| formula | symmetry | theory | Neel temperature [K] | mean field temperature [K] | Curie Weiss temperature [K] | magnon bandwidth [meV] | fastest magnon speed [km/s] | slowest magnon speed [km/s] |
|---|---|---|---|---|---|---|---|---|
| cubic MnZnTl<sub>2</sub>F<sub>6</sub> | Fm-3m, no. 225 | r2SCAN+U | 2.1 | 5.4 | -15 | 1.1 | 0.68 | 0.13 |